Computed values

## Mg$_{5}$Pb [R32]
PW91 results
remark: doubtful
density of states within about 0.2 eV of the Fermi level: 0.477 states/eV per atom

## Ga4PAs3 [I-42m], -3% biaxial strain in the (001) plane
DFT-PBE results
volume: 22 Å³ per atom

## LaMn$_{2}$Si$_{2}$ [I4/mmm]
LAK results
remark: doubtful: it includes the strain energy of another functional's geometry
energy of formation: -0.3 eV per atom

## Au$_{2}$PbS$_{3}$ [Cc]
PBE+D3 results
theoretical band gap: 0.4 eV

## InScAl2N4 [P3m1], -1% biaxial strain in the (10-10) plane
SevenNet-l3i5 (machine-learned potential) results
energy relative to the unstrained cell: 2.174 meV/atom
mean in-plane stress, positive in tension: -2.705 GPa

## TiSi3O8 [P3], at 1.5 GPa
DFT (r2SCAN) results
lattice constant a: 5.063 Å
lattice constant c: 8.889 Å
density: 2.189 g/cm³
mean distance to the nearest neighbour: 1.625 Å
mean distance from the Ti site to its 4 nearest neighbours: 1.801 Å

## Ru$_{3}$Pt [Pmm2]
r2SCAN+rVV10 results
volume: 14 Å³ per atom

## CdHgSSe [P3m1], +1% biaxial strain in the (0001) plane
DFT (LDA) results
energy relative to the unstrained cell: 1.422 meV/atom
mean in-plane stress, positive in tension: 0.896 GPa

## TiNbCo4 [Pmma]
PET-OMat-S (machine-learned potential) results
remark: without LO-TO splitting
top optical phonon: 358 cm⁻¹

## La$_{2}$RuAlO$_{6}$ [P4/mmm], at 16 GPa
DFT (LDA) results
volume: 10 Å³ per atom

## MgZnO2 [Cm], -1% biaxial strain in the (010) plane
HSE06@PBE results
theoretical band gap: 3.7 eV
observed: Mg0.5Zn0.5O (alloy): band gap 4.5 eV (film, metastable solid solution)

## Ag2InAlO4 [P1]
DFT-PBE results
volume: 13 Å³ per atom

## Zr$_{2}$CN [R$\bar{3}$m], -0.5% biaxial strain in the (0001) plane
DFT-PBEsol results
density of states within about 0.2 eV of the Fermi level: 0.253 states/eV per atom
mean Fermi velocity: 8.161 10⁵ m/s
energy relative to the unstrained cell: 1.032 meV/atom
mean in-plane stress, positive in tension: -2.646 GPa

## CoNiGeSi [P2$_{1}$], +2% uniaxial strain along [010]
DFT-PBEsol results
volume: 12 Å³ per atom

## Cd$_{2}$AsCl, ultrathin sheet
rSCAN results
remark: doubtful
electron affinity: 4.5 eV

## orthorhombic GeS [Pnma], +2% biaxial strain in the (100) plane
DFT-PBEsol results
remark: doubtful
mean electron mass: 0.30 electron masses